DFT results

| Compound | Symmetry | Method | Volume [Å³/atom] |
|---|---|---|---|
| Tl3NdPm2Te6 | C2/m | r²SCAN+rVV10 | 36 |
| Na2AgPbF6 | R3 | r2SCAN meta-GGA | 15 |
| K2PbS2 | P21/c | r²SCAN+rVV10 | 31 |
| Y4UP5 | Immm | r2SCAN meta-GGA | 23 |